{"formula": "ordered W₀.₅Mo₀.₅O₂", "sg": "P6̄m2", "xc": "r²SCAN+rVV10", "compression modulus [GPa]": 117}
{"formula": "layered hexagonal AlN", "xc": "GGA-PBE", "compression modulus [GPa]": 200, "observed": "AlN (wurtzite, P63mc): bulk modulus 210 GPa (300 K, adiabatic, derived from single-crystal stiffnesses)"}
{"formula": "CaO₂STi", "sg": "P4/mmm", "xc": "MACE-MPA-0 (machine-learned potential)", "compression modulus [GPa]": 125}
{"formula": "cubic PdSe₂", "case": "relaxed from the Pbca structure", "xc": "rVV10", "compression modulus [GPa]": 83}
{"formula": "MoSi₈VW₂", "sg": "P2/m", "xc": "PET-MAD-S 1.6 (machine-learned potential)", "compression modulus [GPa]": 194}
{"formula": "SnPtS4", "sg": "P2/m", "xc": "SevenNet-l3i5+D3(BJ) (machine-learned potential)", "compression modulus [GPa]": 43}
{"formula": "InN₃ScY", "sg": "Imm2", "xc": "PET-OMat-S+D3(BJ) (machine-learned potential)", "compression modulus [GPa]": 173}
{"formula": "ordered In₁.₅Al₀.₅O₃", "sg": "R3", "xc": "MACE-MPA-0+D3(BJ) (machine-learned potential)", "compression modulus [GPa]": 174}
{"formula": "Ga5PAs3Sb", "sg": "R3m", "xc": "GFN1-xTB (tight binding)", "compression modulus [GPa]": 59}
{"formula": "ordered Mg₀.₅Zn₀.₅O", "sg": "Pmn2₁", "xc": "LDA", "compression modulus [GPa]": 144}
{"formula": "ordered Sn₀.₀₆₂₅Ge₀.₀₆₂₅Si₀.₈₇₅", "sg": "P4̄2m", "xc": "PET-OMat-S (machine-learned potential)", "compression modulus [GPa]": 80}
{"formula": "Fe₉NiPt₂", "sg": "P4/mmm", "xc": "EAM (force field)", "remark": "doubtful: it relaxed to a cell whose proportions differ from the given one's by over 8%", "compression modulus [GPa]": 207}
{"formula": "CoFePd", "sg": "I4mm", "xc": "MACE-MPA-0 (machine-learned potential)", "remark": "doubtful: it relaxed to a cell whose proportions differ from the given one's by over 8%", "compression modulus [GPa]": 154}
{"formula": "Fe", "sg": "Fm3̄m", "xc": "MACE-MPA-0 (machine-learned potential)", "compression modulus [GPa]": 64, "observed": "Fe (bcc, Im-3m): bulk modulus 172 GPa"}
{"formula": "B20 CoGe", "sg": "P2₁3", "xc": "SevenNet-0 (machine-learned potential)", "compression modulus [GPa]": 163}
{"formula": "LiInS2", "sg": "P3m1", "xc": "GGA-PBEsol", "compression modulus [GPa]": 37}